Computed values

Pt3PdSi4 [Pmc21], -1% uniaxial strain along [100] / GGA-PBEsol / electronic DOS in a window of about ±0.4 eV centered on the Fermi energy: 0.253 states/eV per atom / ΔE vs. the undeformed cell: 0.649 meV/atom / axial stress under uniaxial loading (tensile positive): -1.489 GPa
Sn2O [I41/amd] / MACE-MPA-0 (machine-learned potential) / cell volume per atom: 19.6 A^3/atom